compound; space group; system; observed; functional; remark; result
rocksalt NaF; -; -; band gap 11.6 eV (NaCl structure); HSE06@PBE; -; theoretical band gap 8.23 eV
cubic Li3Bi; Fm-3m; Pb substituting for Li (next to 4 Bi and 4 Li), 1 in 24; -; LDA; -; theoretical E_LUMO − E_HOMO 0.000 eV
ordered Si2.5Ge1.5C; Cm; -; -; LDA; -; DOS within ~0.2 eV of E_F 0.115 states/eV per atom
HfSSe; P3m1; sheet, 2 layers; -; LDA; doubtful; IP 5.93 eV
AlMo3(010); Immm; 6.6 Å film; -; PBE; -; surface energy per unit area 2.42 J/m2
AlGa5As6; P3m1; Pb substituting for Ga (PbGa) (site 5 of 5), 1 in 15; -; PET-OMAD-S (machine-learned potential); -; substitution energy 1.50 eV
Al2AgCo(110); P4/mmm; 6.0 Å film; -; LDA; -; electron work function 4.97 eV
ordered Cd0.5Zn0.5Se(11-20); R3m; 4.1 Å film; -; HSE06@PBE; -; IP 6.39 eV
Sr2S3; I4_1md; -; -; PBEsol; -; theoretical band gap 1.20 eV
MgZn2HgSe4; Pmm2; -; -; MACE-MPA-0 (machine-learned potential); -; cell volume per atom 26.2 Å3/atom
ordered InSe0.5S0.5; -; P substituting for Se (PSe) in a sheet, 1 in 9; -; r2SCAN; -; "theoretical largest spacing between adjacent energy levels near the Fermi level 1.136 eV; theoretical E_LUMO − E_HOMO 0.613 eV"
γ-Y2Si2O7; P21/c; (010) surface, 5.4 Å film; -; PBEsol; -; surface energy per unit area 1.14 J/m2